DFT results

Crystal & Space group & Method & Orbital contribution to the Mn magnetic moment with spins oriented along [1 −0.24 0] [μB] & Orbital contribution to the Co magnetic moment with spins oriented along [1 −0.24 0] [μB] & Orbital contribution to the Mn magnetic moment with spins oriented along the c axis [μB] \\
\hline
MnCo2Sn3 & Cmmm & r²SCAN+SOC & 0.026 & 0.071 & 0.021 \\